Relaxed structures from a DFT study of these cases:
- H2 adsorbed on Cu2O(100) with 5.6 bridging OH per nm² (a model of copper's native oxide), carrying the product of O-H* + CoCp2 → O-Co(C5H5)* + CpH
- the reaction Co(C5H5)* + H2 → CoH* + CpH on Cu2O(100) with 5.6 bridging OH per nm² (a model of copper's native oxide), carrying the product of O-H* + CoCp2 → O-Co(C5H5)* + CpH
- the reaction Co(C5H5)* + H2 → CoH(C5H5)* + H* (with that H on an atom that held the fragment) on Cu2O(100) with 5.6 bridging OH per nm² (a model of copper's native oxide), carrying the product of O-H* + CoCp2 → O-Co(C5H5)* + CpH

They can include metastable forms and reference structures, such as a clean host or a free molecule. Learned potentials proposed many of the starting structures, and made any amorphous part.

A slab (C5CoCu64H20O40, net moment 3 μB), relaxed in r2SCAN+rVV10 with the first 56 atoms held:
130
Lattice="11.9648 0 0 0 11.9648 0 0 0 27.5" pbc="T T F"
H 2.984 0.804 6.008
H 8.967 0.816 6.012
H 5.975 3.802 6.002
H 11.955 3.81 6.005
H 2.991 6.791 6.003
H 8.97 6.787 6
H 5.982 9.79 6.003
H 11.963 9.783 6.015
O 5.976 2.989 6.521
O 11.957 2.994 6.521
O 2.989 5.976 6.522
O 8.971 5.975 6.521
O 5.98 8.975 6.521
O 11.962 8.967 6.53
O 2.984 11.954 6.526
O 8.966 11.963 6.525
Cu 1.565 0.014 7.71
Cu 4.402 0.014 7.711
Cu 7.549 0.019 7.711
Cu 10.384 0.017 7.71
Cu 1.411 3.013 7.706
Cu 4.558 3.011 7.706
Cu 7.394 3.013 7.707
Cu 10.54 3.014 7.707
Cu 1.57 6.001 7.706
Cu 4.406 5.999 7.708
Cu 7.552 5.999 7.706
Cu 10.388 6.001 7.708
Cu 1.416 8.988 7.714
Cu 4.563 8.997 7.706
Cu 7.397 8.995 7.708
Cu 10.542 8.988 7.713
O 5.975 0.001 8.656
O 2.984 2.989 8.651
O 8.967 2.991 8.653
O 5.98 5.982 8.652
O 11.962 5.983 8.652
O 2.992 8.972 8.655
O 8.968 8.971 8.656
O 11.957 11.963 8.655
Cu 2.983 1.487 9.713
Cu 5.978 1.505 9.71
Cu 8.969 1.488 9.714
Cu 11.959 1.503 9.708
Cu 2.985 4.491 9.708
Cu 5.98 4.481 9.716
Cu 8.97 4.493 9.71
Cu 11.96 4.482 9.714
Cu 2.989 7.469 9.715
Cu 5.978 7.486 9.708
Cu 8.969 7.469 9.718
Cu 11.961 7.485 9.71
Cu 2.986 10.476 9.71
Cu 5.977 10.463 9.717
Cu 8.969 10.476 9.71
Cu 11.958 10.46 9.715
O 6.022 2.99 10.788
O 11.918 2.99 10.784
O 3.004 5.978 10.789
O 8.984 5.978 10.795
O -0.001 8.97 10.788
O 5.934 8.97 10.793
O 3.002 11.961 10.792
O 8.979 11.963 10.793
Cu 1.466 2.99 11.823
Cu 4.515 2.989 11.832
Cu 7.439 8.966 11.848
Cu 10.459 8.968 11.844
Cu 1.509 0.019 11.857
Cu 10.475 0.011 11.866
Cu 7.498 2.985 11.883
Cu 10.454 2.986 11.894
Cu 1.517 5.96 11.866
Cu 4.498 5.985 11.86
Cu 7.497 5.988 11.874
Cu 10.48 5.96 11.868
Cu 1.491 8.963 11.857
Cu 4.466 8.969 11.906
Cu 7.492 11.943 11.875
Cu 4.5 11.951 11.854
O 2.988 2.989 12.848
O 0.019 0.042 12.925
O 0.022 5.936 12.928
O 5.992 5.997 12.931
O 8.95 8.965 12.892
O 5.987 11.929 12.934
O 8.973 2.982 12.981
O 2.96 8.96 12.965
Cu 3.053 1.435 13.812
Cu 3.066 4.529 13.833
Cu 11.94 7.533 13.841
Cu 9.009 1.395 13.903
Cu 0.045 1.595 13.898
Cu 6.019 1.552 13.859
Cu 0.05 4.384 13.901
Cu 6.019 4.411 13.859
Cu 9.006 4.57 13.902
Cu 9.009 7.406 13.863
Cu 6.017 7.561 13.891
Cu 6.023 10.365 13.892
Cu 11.927 10.421 13.858
Cu 9.014 10.523 13.864
Cu 2.969 7.416 13.974
Cu 2.928 10.48 13.995
O 11.787 8.971 14.922
O 3.099 0.05 15.024
O 6.001 2.981 15.032
O 0.039 2.988 15.11
O 3.111 5.906 15.051
O 8.997 6.002 15.068
O 6.001 8.963 15.099
O 9.002 11.927 15.068
H 3.971 0.043 15.44
H 3.97 5.904 15.493
H 0.863 2.985 15.613
H 6.81 2.981 15.558
H 9.816 6.014 15.579
H 6.826 8.963 15.603
H 9.819 11.914 15.583
Co 1.451 9.082 15.761
H 3.998 8.181 16.692
C 3.036 8.495 17.07
H 3.285 10.718 17.228
H 1.889 6.595 17.276
C 2.663 9.847 17.349
C 1.935 7.664 17.414
C 0.899 8.492 17.903
C 1.338 9.839 17.853
H 0.765 10.708 18.139
H 11.874 8.164 18.184

A slab (CoCu64H16O40, net moment 3 μB), relaxed in r2SCAN+rVV10 with the first 56 atoms held:
121
Lattice="11.9648 0 0 0 11.9648 0 0 0 27.5" pbc="T T F"
H 2.984 0.804 6.008
H 8.967 0.816 6.012
H 5.975 3.802 6.002
H 11.955 3.81 6.005
H 2.991 6.791 6.003
H 8.97 6.787 6
H 5.982 9.79 6.003
H 11.963 9.783 6.015
O 5.976 2.989 6.521
O 11.957 2.994 6.521
O 2.989 5.976 6.522
O 8.971 5.975 6.521
O 5.98 8.975 6.521
O 11.962 8.967 6.53
O 2.984 11.954 6.526
O 8.966 11.963 6.525
Cu 1.565 0.014 7.71
Cu 4.402 0.014 7.711
Cu 7.549 0.019 7.711
Cu 10.384 0.017 7.71
Cu 1.411 3.013 7.706
Cu 4.558 3.011 7.706
Cu 7.394 3.013 7.707
Cu 10.54 3.014 7.707
Cu 1.57 6.001 7.706
Cu 4.406 5.999 7.708
Cu 7.552 5.999 7.706
Cu 10.388 6.001 7.708
Cu 1.416 8.988 7.714
Cu 4.563 8.997 7.706
Cu 7.397 8.995 7.708
Cu 10.542 8.988 7.713
O 5.975 0.001 8.656
O 2.984 2.989 8.651
O 8.967 2.991 8.653
O 5.98 5.982 8.652
O 11.962 5.983 8.652
O 2.992 8.972 8.655
O 8.968 8.971 8.656
O 11.957 11.963 8.655
Cu 2.983 1.487 9.713
Cu 5.978 1.505 9.71
Cu 8.969 1.488 9.714
Cu 11.959 1.503 9.708
Cu 2.985 4.491 9.708
Cu 5.98 4.481 9.716
Cu 8.97 4.493 9.71
Cu 11.96 4.482 9.714
Cu 2.989 7.469 9.715
Cu 5.978 7.486 9.708
Cu 8.969 7.469 9.718
Cu 11.961 7.485 9.71
Cu 2.986 10.476 9.71
Cu 5.977 10.463 9.717
Cu 8.969 10.476 9.71
Cu 11.958 10.46 9.715
O 6.017 2.99 10.79
O 11.92 2.99 10.782
O 2.996 5.98 10.79
O 8.978 5.978 10.787
O 0.083 8.97 10.795
O 5.869 8.97 10.79
O 2.995 11.959 10.802
O 8.977 11.963 10.782
Cu 10.477 0.036 11.839
Cu 1.455 2.979 11.839
Cu 4.506 2.993 11.832
Cu 10.48 5.94 11.846
Cu 7.408 8.963 11.792
Cu 10.485 8.961 11.777
Cu 7.484 11.961 11.846
Cu 1.495 0.032 11.856
Cu 7.497 2.99 11.885
Cu 10.453 2.989 11.889
Cu 1.514 5.944 11.87
Cu 4.491 5.972 11.86
Cu 7.485 5.972 11.855
Cu 1.561 9.001 11.908
Cu 4.421 8.995 11.938
Cu 4.48 11.954 11.888
O 8.945 8.957 12.792
O 6.002 0.014 12.922
O 0.001 0.067 12.914
O 2.979 2.994 12.853
O 0.012 5.901 12.916
O 5.991 5.954 12.921
O 8.977 2.994 12.983
O 2.983 9.018 13.111
Cu 8.968 7.417 13.805
Cu 11.727 7.491 13.814
Cu 11.665 10.436 13.801
Cu 8.956 10.502 13.797
Cu 8.954 1.397 13.891
Cu 3.289 1.54 13.916
Cu 6.093 1.597 13.867
Cu 11.92 1.605 13.902
Cu 6.075 4.391 13.887
Cu 11.941 4.363 13.908
Cu 3.143 4.506 13.871
Cu 8.967 4.585 13.901
Cu 3.264 7.332 13.904
Cu 6.06 7.532 13.858
Cu 6.074 10.404 13.863
Cu 3.414 10.569 14.208
Co 1.536 9.057 14.723
O 11.664 8.961 14.883
O 8.896 6.037 15.041
O 6.09 8.966 15.021
O 8.876 11.895 15.015
O 6.112 2.99 15.092
O 11.879 2.982 15.128
O 3.23 5.892 15.07
O 3.514 0.225 15.158
H 6.946 2.998 15.578
H 4.033 5.854 15.605
H 9.675 6.064 15.611
H 6.896 8.962 15.551
H 2.742 9.55 15.64
H 9.643 11.87 15.6
H 4.335 0.329 15.654
H 0.715 2.972 15.668

A slab (CoCu64H16O40, net moment 3 μB), relaxed in r2SCAN+rVV10 with the first 56 atoms held:
121
Lattice="11.9648 0 0 0 11.9648 0 0 0 27.5" pbc="T T F"
H 2.984 0.804 6.008
H 8.967 0.816 6.012
H 5.975 3.802 6.002
H 11.955 3.81 6.005
H 2.991 6.791 6.003
H 8.97 6.787 6
H -0.001 9.783 6.015
H 5.982 9.79 6.003
O 5.976 2.989 6.521
O 11.957 2.994 6.521
O 2.989 5.976 6.522
O 8.971 5.975 6.521
O 5.98 8.975 6.521
O 11.962 8.967 6.53
O 2.984 11.954 6.526
O 8.966 11.963 6.525
Cu 1.565 0.014 7.71
Cu 4.402 0.014 7.711
Cu 7.549 0.019 7.712
Cu 10.384 0.017 7.71
Cu 1.411 3.013 7.706
Cu 4.558 3.011 7.706
Cu 7.394 3.013 7.707
Cu 10.54 3.014 7.707
Cu 1.57 6.001 7.706
Cu 4.406 5.999 7.708
Cu 7.552 5.999 7.706
Cu 10.388 6.001 7.708
Cu 1.416 8.988 7.714
Cu 4.563 8.997 7.706
Cu 7.397 8.995 7.708
Cu 10.542 8.988 7.713
O 5.975 0.001 8.656
O 2.984 2.988 8.651
O 8.967 2.99 8.653
O 5.98 5.982 8.652
O 11.962 5.983 8.652
O 2.992 8.972 8.655
O 8.968 8.971 8.656
O 11.957 11.963 8.655
Cu 2.983 1.487 9.714
Cu 5.978 1.505 9.71
Cu 8.969 1.488 9.714
Cu 11.958 1.503 9.708
Cu 2.985 4.491 9.708
Cu 5.98 4.481 9.716
Cu 8.97 4.493 9.71
Cu 11.96 4.482 9.714
Cu 2.989 7.469 9.715
Cu 5.978 7.486 9.708
Cu 8.969 7.469 9.718
Cu 11.961 7.485 9.71
Cu 2.986 10.476 9.71
Cu 5.977 10.464 9.717
Cu 8.969 10.476 9.71
Cu 11.958 10.46 9.715
O 5.995 2.99 10.789
O 11.958 2.99 10.787
O 2.981 5.978 10.792
O 8.963 5.977 10.796
O 6 8.971 10.783
O 11.95 8.97 10.789
O 2.979 11.961 10.795
O 8.964 11.963 10.794
Cu 1.506 8.969 11.815
Cu 10.458 0.002 11.869
Cu 1.49 2.985 11.856
Cu 4.503 2.985 11.857
Cu 7.48 2.986 11.871
Cu 10.474 2.986 11.872
Cu 1.488 5.974 11.862
Cu 4.466 5.985 11.872
Cu 7.472 5.978 11.874
Cu 10.459 5.968 11.868
Cu 4.518 8.969 11.862
Cu 7.486 8.968 11.862
Cu 10.458 8.968 11.862
Cu 1.488 11.963 11.866
Cu 4.465 11.951 11.875
Cu 7.473 11.958 11.873
O 11.961 0.004 12.934
O 3 2.983 12.906
O 8.977 2.984 12.937
O 5.965 5.986 12.932
O 11.962 5.968 12.933
O 3.001 8.97 12.88
O 8.97 8.967 12.939
O 5.966 11.951 12.931
Cu 2.997 1.425 13.871
Cu 8.98 1.415 13.888
Cu 0.005 1.576 13.882
Cu 5.984 1.562 13.874
Cu 0.007 4.397 13.881
Cu 5.983 4.41 13.874
Cu 2.996 4.543 13.868
Cu 8.979 4.554 13.888
Cu 8.99 7.388 13.883
Cu 11.837 7.541 13.885
Cu 6.058 7.55 13.883
Cu 6.058 10.388 13.884
Cu 11.834 10.395 13.886
Cu 8.992 10.545 13.883
Cu 2.924 7.463 13.955
Cu 2.926 10.475 13.958
O 2.895 0.017 15.049
O 2.894 5.955 15.041
O 11.734 8.968 15.004
O 5.95 2.986 15.051
O 11.932 2.986 15.075
O 8.936 5.971 15.071
O 6.077 8.969 15.059
O 8.938 11.963 15.071
Co 1.542 8.969 15.455
H 0.772 2.986 15.608
H 6.75 2.986 15.591
H 9.731 5.972 15.618
H 6.897 8.969 15.569
H 9.733 11.962 15.618
H 3.635 5.986 15.659
H 3.639 11.95 15.662
H 3 8.976 15.985
